Crystal	Symmetry	Case	Functional	Result	measured
TiTaNbC3	P3m1, trigonal	Sn atom occupying a Ta lattice site, 1 in 4	PBEsol	density of states N(E) averaged over approximately E_F ± 0.4 eV 0.301 states/eV per atom	-
AgCuAl2	P-6m2, hexagonal	-	r2SCAN	density of states N(E) averaged over approximately E_F ± 0.4 eV 0.233 states/eV per atom	-
ZrNbC2	R-3m	neutral Nb vacancy, 28-atom cell	r2SCAN	density of states N(E) averaged over approximately E_F ± 0.4 eV 0.243 states/eV per atom	-
NbCo2Al	P4/mmm, tetragonal	neutral Co on the Nb site, 32-atom cell	r2SCAN	density of states N(E) averaged over approximately E_F ± 0.4 eV 0.669 states/eV per atom	-
ordered TiSi0.75Ge0.25	Fmmm, orthorhombic	Ta atom occupying a Ti lattice site (site 2 of 2), 1 in 16	r2SCAN+SOC	density of states N(E) averaged over approximately E_F ± 0.4 eV 0.560 states/eV per atom	-
Ni2AgIn	P-6m2, hexagonal	-	r2SCAN	density of states N(E) averaged over approximately E_F ± 0.4 eV 0.702 states/eV per atom	-
Si4Ge3C	P-43m, cubic	-	PBE	density of states N(E) averaged over approximately E_F ± 0.4 eV 0.097 states/eV per atom; enthalpy of mixing ΔH_mix from the F-43m end members SiC and SiGe 268.1 meV atom⁻¹	-
diamond-cubic Ge	Fd-3m	-	WC	density of states N(E) averaged over approximately E_F ± 0.4 eV 0.041 states/eV per atom; Hill-averaged shear modulus G_H 46.41 GPa; Young's modulus E in the Hill approximation 113.5 GPa; elastic constant C11 114.1 GPa; elastic constant C12 45.09 GPa; elastic constant C44 56.61 GPa	shear modulus = 52 GPa (300 K), Young's modulus = 131.6 GPa (isotropic aggregate from single-crystal elastic constants), C11 = 129.2 GPa (single crystal, 293 K, ultrasonic), C12 = 48.26 GPa (diamond, single crystal, 298 K), C44 = 68 GPa (single crystal, 298 K, adiabatic)